First-principles data

We ran r²SCAN with spin-orbit coupling on K3Pb2Sn4H3 (P31m) and found that its valley splitting of the valence edge in r2SCAN is 0.000 meV.